Simulation summary

O diffusion along the coincidence interface of Cu(111) with C-terminated 3C-SiC(-1-1-1), 13:9 coincidence cell, rotation angle 13.9°, SiC strained by -1.4% and -1.4% by r2SCAN meta-GGA (remark: this method missed its lab check; an idealized interface) → excess energy of O on a substitutional site over the most favorable O configuration there 0.00 eV, relative stability of the O interstitial (energy above the lowest-energy O state there) 0.29 eV
diffusion of oxygen in bulk copper by RPBE+D4 (remark: the same calculation in r2SCAN missed its lab check) → excess energy of O on a substitutional site over the most favorable O configuration there 0.24 eV, relative stability of the O interstitial (energy above the lowest-energy O state there) 0.00 eV